Simulation summary

CuAuInAlTe₄ (#82), (110) plane strained biaxially by +0.8% by PBEsol -> E_strained − E_unstrained 1.037 meV per atom, mean in-plane stress (negative in compression) 0.711 GPa
RuPd₃GeSi₃ (#146) by MACE-MPA-0 (machine-learned potential) -> cell volume per atom 14.0 Å^3/atom
C₆H₂₂Br₄N₂Sn (#2), under 4 GPa pressure by HSE06+D3(BJ) -> calculated lowest direct bandgap 5.420 eV, harmonic mean of the directional hole effective masses 2.098 m_0
Ti2NbRuN4 (P-6m2) by HSE06 -> calculated band-gap energy 0.00 eV
FeCoNi2 (Imm2) by PBEsol -> mass density 9.131 g cm⁻³, mean nearest-neighbour (NN) spacing 2.452 Å, unit-cell edge length a 2.470 Å, lattice parameter b 8.039 Å, unit-cell edge length c 4.253 Å, mean bond length between the Fe site and its 12 nearest neighbours 2.464 Å
ScZn₂SbO₆ (#146) by PBEsol -> elastic Debye temperature θD 542.8 K
V₄Pd (#69), under 8 GPa pressure by HSE06 -> cell volume per atom 13.0 Å^3/atom
Co₆AlGaSi₄ (#191) by PBEsol+SOC -> D(E) averaged from about 0.4 eV below to about 0.4 eV above EF 0.786 states/eV per atom, maximum spin magnetic moment on a single atom 0.241 Bohr magnetons, highest atom-resolved orbital moment mL in absolute value 0.020 Bohr magnetons
SrSiCl₆ (#225), lattice parameters set to BaSiCl₆ values by r2SCAN -> electron band mass 0.51 m_0
BaAuO₂ (#65) by GAM -> cell volume per atom 19.0 Å^3/atom
NiSbSn (#166), (0001) plane strained biaxially by -1% by r2SCAN -> D(E) averaged from about 0.2 eV below to about 0.2 eV above EF 0.497 states/eV per atom, E_strained − E_unstrained 0.396 meV per atom, mean in-plane stress (negative in compression) -0.274 GPa
Pb₇S₂Se₂Te₃ (#12) by r2SCAN -> harmonic mean of the directional hole effective masses 0.135 m_0